[rev-vdW-DF2] atomic P on the Si-terminated C49-TiSi2(021) surface, axes a < c < b, 1.2 P atoms/nm², most stable site (remark: the real surface would probably be partly covered by its own adatoms): ν_min(P) (lowest of 3 modes, fixed host) = 22 1/cm, second lowest of the three P normal-mode frequencies in a rigid host = 270 1/cm, P local vibrational mode (LVM) frequency, highest of three, host frozen = 344 1/cm